Q: What does LAK on r2SCAN geometries give for an O atom (bonded to 3 In and 1 Ga; to 2 In and 1 Ga without the defect; 3.35 Å from the defect) at interstitial H (charge -1; as a hydroxyl; nearest metals Zn at 2.3 Å, Ga at 2.5 Å, Zn at 2.8 Å, Ga at 2.9 Å and Ga at 3.2 Å) in InGaZnO4 with an amorphous structure (remark: such values missed their lab check; a learned potential made the glass; it may ionize in a larger cell; metals trap two of the electrons, and in HSE06 such forms are almost never as stable as charge +1; includes a lasting rearrangement of the glass)?
A: The nuclear quadrupole coupling constant C_Q of ¹⁷O is 3.99 MHz.

Task: estimate the HSE06 on r2SCAN geometries result for an O atom (bonded to 1 Ga and 3 Zn; 3.24 Å from the defect) at an O vacancy (charge +2; the missing O was bonded to 1 Ga and 2 Zn; nearest metals Zn at 2.4 Å, Zn at 2.6 Å, Ga at 2.8 Å, Ga at 3.4 Å and Ga at 3.4 Å) in amorphous 1:3:2 indium-gallium-zinc oxide (remark: such values missed their lab check; a learned potential made the glass).
Answer: nuclear quadrupole coupling constant C_Q of ¹⁷O 2.15 MHz

Task: estimate the r2SCAN result for an O atom (bonded to 1 In and 2 Ga; 3.89 Å from the defect) at interstitial H (charge -1; as H on metal; nearest metals Zn at 1.8 Å, In at 1.9 Å, Zn at 2.8 Å, Ga at 3.0 Å and Zn at 3.2 Å) in amorphous In-Ga-Zn oxide (In:Ga:Zn = 1:2:1) (remark: such values missed their lab check; a learned potential made the glass; usually not the lowest form at this charge; includes a lasting rearrangement of the glass).
Answer: nuclear quadrupole coupling constant C_Q of ¹⁷O 5.47 MHz and EFG asymmetry parameter η 0.75

Q: What does r2SCAN give for an O atom (bonded to 1 In and 3 Zn; 3.52 Å from the defect) at interstitial H (charge +1; as a hydroxyl; nearest metals Ga at 2.4 Å, Zn at 2.4 Å, Ga at 2.6 Å, In at 2.9 Å and Ga at 3.1 Å) in amorphous 1:3:6 indium-gallium-zinc oxide (remark: such values missed their lab check; a learned potential made the glass)?
A: The nuclear quadrupole coupling constant C_Q of ¹⁷O is 1.55 MHz and the EFG asymmetry parameter η is 0.34.

Q: What does LAK on r2SCAN geometries give for an O atom (bonded to 1 In and 2 Ga; to 1 In and 3 Ga without the defect; 2.55 Å from the defect) at an O vacancy holding two H (charge 0; as two H on metals; the missing O was bonded to 3 Ga; nearest metals Ga at 1.8 Å, Ga at 2.0 Å, Ga at 2.4 Å, Ga at 2.8 Å and Zn at 3.2 Å) in amorphous 1:4:1 indium-gallium-zinc oxide (remark: such values missed their lab check; a learned potential made the glass)?
A: The nuclear quadrupole coupling constant C_Q of ¹⁷O is 3.59 MHz.

Task: estimate the r2SCAN result for an O atom (neighbours Zn at 2.02 Å (which has 4 O), In at 2.13 Å (5 O), In at 2.23 Å (5 O), In at 2.26 Å (5 O); 2.54 Å from the defect) at interstitial H (charge -1; as H on metal; nearest metals In at 1.8 Å, In at 2.0 Å, In at 2.9 Å, In at 3.0 Å and Ga at 3.0 Å) in amorphous 4:1:1 indium-gallium-zinc oxide (remark: such values missed their lab check; a learned potential made the glass; usually not the lowest form at this charge; the sign means little, as η is near 1).
Answer: nuclear quadrupole coupling constant C_Q of ¹⁷O -1.50 MHz and EFG asymmetry parameter η 0.99

Task: estimate the HSE06 on r2SCAN geometries result for an O atom (bonded to 3 In and 1 Ga at 1.96 to 2.39 Å) in amorphous In-Ga oxide (In:Ga = 2:1) (defect-free, quenched sample 1) (remark: such values missed their lab check; a learned potential made the glass).
Answer: nuclear quadrupole coupling constant C_Q of ¹⁷O 4.24 MHz

Task: estimate the LAK on r2SCAN geometries result for an O atom (bonded to 1 In and 2 Zn; 3.97 Å from the defect) at an O vacancy holding one H (charge -1; as H on metal; the missing O was bonded to 1 In and 2 Zn; nearest metals Zn at 1.8 Å, Zn at 2.0 Å, In at 2.2 Å, In at 3.2 Å and Zn at 3.3 Å) in amorphous indium-zinc oxide (1:2 In:Zn) (remark: such values missed their lab check; a learned potential made the glass; it may ionize in a larger cell; metals trap two of the electrons, and in HSE06 such forms are almost never as stable as charge +1).
Answer: nuclear quadrupole coupling constant C_Q of ¹⁷O 3.98 MHz

Task: estimate the HSE06 on r2SCAN geometries result for an O atom (bonded to 3 In and 1 Zn; 3.48 Å from the defect) at an O vacancy holding one H (charge -1; as H on metal; the missing O was bonded to 2 In and 1 Ga; nearest metals Ga at 1.5 Å, In at 1.7 Å, In at 2.3 Å, Ga at 3.8 Å and In at 3.9 Å) in amorphous In-Ga-Zn oxide (In:Ga:Zn = 2:1:1) (remark: such values missed their lab check; a learned potential made the glass; metals trap two of the electrons, and in HSE06 such forms are almost never as stable as charge +1).
Answer: nuclear quadrupole coupling constant C_Q of ¹⁷O -2.24 MHz

Q: What does r2SCAN give for an O atom (bonded to 1 Ga and 3 Zn; to 1 Ga and 2 Zn without the defect; 3.13 Å from the defect) at an O vacancy (charge 0; the missing O was bonded to 2 Ga and 2 Zn; nearest metals Ga at 1.6 Å, Ga at 1.7 Å, Zn at 2.6 Å, Zn at 2.8 Å and Zn at 3.3 Å) in amorphous gallium-zinc oxide (1:2 Ga:Zn) (remark: such values missed their lab check; a learned potential made the glass; includes a lasting rearrangement of the glass)?
A: The nuclear quadrupole coupling constant C_Q of ¹⁷O is -1.80 MHz and the EFG asymmetry parameter η is 0.47.

Q: What does r2SCAN give for an O atom (bonded to 3 In and 1 Ga at 1.93 to 2.35 Å) in amorphous 5:1:6 indium-gallium-zinc oxide (non-defective cell, melt-quench realization 4) (remark: such values missed their lab check; a learned potential made the glass)?
A: The nuclear quadrupole coupling constant C_Q of ¹⁷O is -2.19 MHz and the EFG asymmetry parameter η is 0.52.

Q: What does LAK on r2SCAN geometries give for an O atom (bonded to 1 In, 1 Ga and 2 Zn; 2.57 Å from the defect) at an O vacancy holding one H (charge -1; as H on metal; the missing O was bonded to 1 In, 1 Ga and 2 Zn; nearest metals Zn at 1.9 Å, Zn at 1.9 Å, In at 2.5 Å, Ga at 2.9 Å and In at 3.4 Å) in amorphous In-Ga-Zn oxide (In:Ga:Zn = 1:1:2) (remark: such values missed their lab check; a learned potential made the glass; it may ionize in a larger cell; metals trap two of the electrons, and in HSE06 such forms are almost never as stable as charge +1; includes a lasting rearrangement of the glass)?
A: The nuclear quadrupole coupling constant C_Q of ¹⁷O is 2.28 MHz.

Q: What does LAK on r2SCAN geometries give for an O atom (bonded to 4 In; 3.02 Å from the defect) at interstitial H (charge -1; as a hydroxyl; nearest metals Zn at 2.3 Å, Zn at 2.5 Å, Zn at 2.7 Å, In at 2.7 Å and In at 2.8 Å) in amorphous 4:2:3 indium-gallium-zinc oxide (remark: such values missed their lab check; a learned potential made the glass; it may ionize in a larger cell; metals trap two of the electrons, and in HSE06 such forms are almost never as stable as charge +1)?
A: The nuclear quadrupole coupling constant C_Q of ¹⁷O is 1.97 MHz.

Q: What does HSE06 on r2SCAN geometries give for an O atom (of a hydroxyl; neighbours Ga at 1.82 Å (which has 4 O), Ga at 1.97 Å (6 O); H at 0.979 Å; 0.98 Å from the defect) at interstitial H (charge +1; as a hydroxyl; nearest metals Ga at 2.3 Å, Ga at 2.4 Å, Ga at 2.5 Å, Ga at 2.5 Å and Ga at 3.1 Å) in amorphous gallium-zinc oxide (5:1 Ga:Zn) (remark: such values missed their lab check; a learned potential made the glass)?
A: The nuclear quadrupole coupling constant C_Q of ¹⁷O is -5.95 MHz and the EFG asymmetry parameter η is 0.80.

Task: estimate the LAK on r2SCAN geometries result for an O atom (bonded to 4 In at 2.14 to 2.47 Å) in amorphous indium-gallium oxide (3:1 In:Ga) (non-defective cell, melt-quench realization 2) (remark: such values missed their lab check; a learned potential made the glass).
Answer: nuclear quadrupole coupling constant C_Q of ¹⁷O -1.73 MHz

Task: estimate the r2SCAN result for an O atom (bonded to 2 Ga and 1 Zn at 1.80 to 2.02 Å) in amorphous gallium-zinc oxide (2:1 Ga:Zn) (non-defective cell, melt-quench realization 2) (remark: such values missed their lab check; a learned potential made the glass).
Answer: nuclear quadrupole coupling constant C_Q of ¹⁷O -4.83 MHz and EFG asymmetry parameter η 0.76